Calculated properties

[r2SCAN on HSE06 geometries] monoclinic HfO2, lutetium-carbon pair (LuHf–CO), charge 0, spin 1/2, on the O site with 3 Hf at a mean 2.08 Å, about C1 symmetry, nucleus: Hf with 7 O at 2.05 to 2.22 Å, 3.07 Å from the atom with the most spin (remark: the isotropic part lacks core polarization): isotropic ¹⁷⁷Hf hyperfine coupling a = 10.7 MHz, axial ¹⁷⁷Hf hyperfine coupling b (A∥ = a + 2b) = 0.83 MHz